formula, space group, case, functional, remark, result
"HfO2(-111) (monoclinic, hydroxylated, 2.3 terminal OH nm⁻² + 2.3 bridging OH nm⁻²)", -, "surface Hf atom (bonded to 6 O, and to Se of the adsorbate; 1.7 Å below the adsorbate-free surface's top heavy atom) beside reacted H2Se (split into HSe (on Hf) and H (on O)), 0.76 nm⁻² coverage", PBEsol ΔSCF on r²SCAN+rVV10 geometries, "its lab check passed, but had no case like this; other products may be lower; less sure for a transition metal in a compound", binding energy offset of the hafnium 4f7/2 photoemission peak from the substrate's own peak -0.03 eV
amorphous phase of In-Ga-Zn-O with 5:1:3 cation stoichiometry, -, "In atom (bonded to 5 O at 2.05 to 2.46 Å), defect-free, melt-quenched sample 3", r²SCAN, "such values missed their lab check, which had only other elements; a learned potential made the glass", indium-115 quadrupolar coupling C_Q 223 MHz; electric-field-gradient (EFG) asymmetry η 0.81
orthorhombic (Pca2_1) Hf0.5Zr0.5O2(001) ferroelectric capacitor with Al(110) electrodes at zero bias, -, "8 cation planes in the ordered alloy film, lattice mismatch taken up by straining the fcc aluminum, sharp-interface monodomain model, polarization relative to the cubic fluorite parent", LDA on r²SCAN+rVV10 geometries, the same calculation in HSE06 missed its lab check; the electrode is strained by up to 6.9%; an electrode reconstructed, φBn at the interface where P points from the electrode into the film 0.77 eV; n-type SBH (polarization into the interface) 1.08 eV; EF − EV at the interface that the polarisation points away from 3.23 eV; hole Schottky barrier height with polarization pointing toward the interface 2.92 eV
stack of amorphous HfO2 on amorphous SiO2 (model 2), -, interface index 2, TASK, one small model of the interface; the same calculation in HSE06 missed its lab check, "valence band discontinuity, Ev of amorphous HfO2 minus Ev of amorphous SiO2 0.51 eV; height of the amorphous SiO2 conduction band edge above that of amorphous HfO2 2.66 eV"
aqueous species Ge(OH)3–NHGe(OH)3, -, "pre-attack state, target bond denoted by the dash", B3LYP-D4/C-PCM, -, Ge–N distance to the leaving group 1.818 Å
SrGe2, P-3m1, r2SCAN structure, HSE06, -, ⟨vF⟩ 6.10 ×10⁵ m/s
hydroxylated monoclinic ZrO2(-111) with 4.5 bridging OH/nm², -, "reaction O-Hf(C5H5)(NMe2)2* + H2O → O-Hf(C5H5)(NMe2)(OH)* + HNMe2 (co-reactant's ligand exchange; following O-H* + HfCp(NMe2)3 → O-Hf(C5H5)(NMe2)2* + HNMe2; the grafted Hf is bonded to two O of the surface), 1.33 nm² surface cell", transition-state theory on r²SCAN+rVV10, this method missed its lab check on barriers; a higher saddle may lie on the way; the barrier may be largely the molecule's release from another site, "decadic logarithm of the rate per available site in 1/s, from the gas phase over the barrier, at 1 Torr and 300 °C 4.8; decadic logarithm of the rate per available site in 1/s, from the gas phase over the barrier, at 1 Torr and 400 °C 4.3; lg(k/s⁻¹), adsorbed state → TS, at 100 °C 2.2; lg(k/s⁻¹), adsorbed state → TS, at 200 °C 4.4; lg(k/s⁻¹), adsorbed state → TS, at 300 °C 5.8; lg(k/s⁻¹), adsorbed state → TS, at 400 °C 6.8"
aqueous species Pb(C6H4N3)(H2O)5⁺, -, "roughly pentagonal pyramidal, singlet, ligand bound by 1 ring N; ligand, in any protonation state: benzotriazole", B3LYP-D4/C-PCM with no outer waters, -, O-H bond distance (most positive H) 0.971 Å; zero-point energy 566.2 kJ mol⁻¹; CN of Pb 6